First-principles data

At the HSE06 level, Hg4Tl8TeSeO2 (C2/m) (remark: doubtful: it includes the strain energy of another functional's geometry) shows an energy of mixing from Hg2Tl4SeO and Hg2Tl4TeO in the P2/m structure of 5.875 meV/atom.